the reaction Ta(CH3)3Cl2* → Ta(CH3)2Cl2* + CH3* on Si-terminated TaSi2(10-12) precovered with 3.9 N(CH3)2 per nm², 1.53 nm² cell / RPBE//rev-vdW-DF2 (remark: the layer rearranges into a higher form than its reference, and a lower one may exist; getting through the layer probably has a higher barrier; the reactant is unbound in this method, so this means little) / activation barrier from the adsorbed reactant 4.69 eV
AlClI* → AlI* + Cl* on the Al-terminated Ni2Al3(10-11) surface / optB88-vdW//rev-vdW-DF2 (remark: the same calculation in rev-vdW-DF2 missed its lab check) / activation barrier from the adsorbed reactant 0.29 eV
SiH3Cl* → SiH2Cl* + H* step on Co/Si-terminated CoSi(100) carrying 1.3 preadsorbed N,N'-diisopropylacetamidinate (iPr-amd) ligands per nm², 1.56 nm² cell, iPr-amd: N,N'-diisopropylacetamidinate / optB88-vdW//rev-vdW-DF2 (remark: the same calculation in rev-vdW-DF2 missed its lab check on clean surfaces' barriers; it may split as it lands) / activation barrier from the adsorbed reactant 0.31 eV
reaction CoCp(CO)2* → Co(cyclo[CCHCHCHCH])(CO)2* + H* on Si-terminated CoSi2(111) precovered with 8.1 Cl per nm², cell cross-section 1.49 nm^2 / r²SCAN+rVV10//rev-vdW-DF2 (remark: the same calculation in rev-vdW-DF2 missed its lab check on clean surfaces' barriers; the surface itself rearranges; the layer rearranges into a higher form than its reference, and a lower one may exist) / activation barrier from the adsorbed reactant 2.47 eV / energy of the transition state relative to the gas-phase reactant 1.93 eV
elementary step CN* -> C* + N* on the Pt(111) surface / r²SCAN+rVV10//rev-vdW-DF2 (remark: the same calculation in rev-vdW-DF2 missed its lab check; the saddle has no imaginary mode on a rigid slab; a much lower path may exist) / activation barrier from the adsorbed reactant 1.44 eV
the reaction cyclo[CH(SiH2)CHCHCHCH]* → (Cp)* + SiH2* on Mo/Si-terminated tetragonal MoSi2(110) / optB88-vdW//rev-vdW-DF2 (remark: the same calculation in rev-vdW-DF2 missed its lab check) / activation barrier from the adsorbed reactant 0.66 eV
*CH3C(CH3)NCH → *CH3C(CH3)N + *CH on the Al-terminated (100) facet of NiAl / optB88-vdW//rev-vdW-DF2 (remark: the same calculation in rev-vdW-DF2 missed its lab check; a structure isn't fully relaxed) / activation barrier from the adsorbed reactant 0.85 eV
reaction Hf(Cp)* → Hf* + (Cp)* on Si-terminated HfSi(210) (axes b < c < a) / rev-vdW-DF2 (remark: this method missed its lab check; a much lower path may exist) / activation barrier from the adsorbed reactant 2.06 eV
bond scission of adsorbed CH2CHCHO that gives CH2CHCO* and H* on nickel (111) / rev-vdW-DF2 (remark: this method missed its lab check) / activation barrier from the adsorbed reactant 0.51 eV / energy of the transition state relative to the gas-phase reactant -1.33 eV
Al(CH3CH(CH2)CH3)2Cl* → Al(CH3CH(CH2)CH3)2* + Cl* on the Al/Ru-terminated RuAl(110) surface / rev-vdW-DF2 (remark: this method missed its lab check) / activation barrier from the adsorbed reactant 0.33 eV / energy of the transition state relative to the gas-phase reactant -2.28 eV
reaction chd* → cyclo[CH2CHCHCHCHCH]* + H* on Ru(0001) precovered with 3.1 Me-amd per nm², 1.59 nm² cell, Me-amd: N,N'-dimethylacetamidinate, chd: 1,3-cyclohexadiene / RPBE//rev-vdW-DF2 (remark: the reactant is unbound in this method, so this means little) / activation barrier from the adsorbed reactant 3.31 eV
Mo(NH3)Br3(ad) → Mo(HBr)(NH2)Br2(ad) step on the Mo/N termination of β-Mo2N(001) / optB88-vdW//rev-vdW-DF2 (remark: the same calculation in rev-vdW-DF2 missed its lab check; the barrier may be too low, as DFT didn't follow the whole path; the barrier may be far too high, as the path may not begin at the reactant's lowest pose) / activation barrier from the adsorbed reactant 2.10 eV
the reaction Rh(cyclo[CCHCHCHCH])(CH2CHCHCH2)* → Rh(CH2CHCHCH2)* + cyclo[CCHCHCHCH]* on Rh(100) / rev-vdW-DF2 (remark: this method missed its lab check; an adsorbate's ring lies on the surface, and has nearly left its metal) / activation barrier from the adsorbed reactant 0.82 eV
SiICH3* → SiCH3* + I* on the Si/Ti-terminated C54-TiSi2(131) surface (lattice parameters a < b < c) / optB88-vdW//rev-vdW-DF2 (remark: the same calculation in rev-vdW-DF2 missed its lab check) / activation barrier from the adsorbed reactant 0.08 eV
decomposition of surface-bound MoOCl3 to surface-bound MoOCl2 and Cl on Mo(110) with 14.3 coadsorbed Al atoms per nm², cell cross-section 1.12 nm^2 / rev-vdW-DF2 (remark: this method missed its lab check on clean surfaces' barriers; it may split as it lands) / activation barrier from the adsorbed reactant 0.15 eV
reaction Al(C2H5)3* → Al(C2H5)2* + C2H5* on Al-terminated θ-CuAl2(001) precovered with 2.2 Me-amd per nm², 1.83 nm² cell, Me-amd: N,N'-dimethylacetamidinate / rev-vdW-DF2 (remark: this method missed its lab check on clean surfaces' barriers; the surface itself rearranges; the layer has a lower arrangement that the search missed; the barrier may be too high, as the path starts above the reactants' lowest state; the saddle has no imaginary mode on a rigid slab; the layer rearranges into a higher form than its reference, and a lower one may exist) / activation barrier from the adsorbed reactant 0.57 eV